Computed values

[HSE06 on r2SCAN geometries] amorphous Ga-Zn oxide (Ga:Zn = 1:1), O atom (bonded to 2 Ga and 1 Zn at 1.86 to 1.93 Å), defect-free, quenched sample 1 (remark: such values missed their lab check; a learned potential made the glass): quadrupole coupling C_Q of ¹⁷O = 4.11 MHz
[RPBE on r2SCAN+rVV10 geometries] polar o-phase (Pca21) Hf₀.₅Zr₀.₅O₂ (001) layer between two grounded Ir (001) contacts, 8 cation planes in the ordered alloy film, lattice mismatch taken up by straining the fcc iridium, sharp-interface monodomain model, polarization relative to the cubic fluorite parent (remark: the same calculation in HSE06 missed its lab check; the electrode is strained by up to 7.4%; an electrode reconstructed): electron barrier (interface that the polarization points away from) = 2.04 eV, electron barrier (interface that the polarization points toward) = 2.49 eV, hole barrier (interface that the polarization points away from) = 2.11 eV, hole barrier (interface that the polarization points toward) = 1.66 eV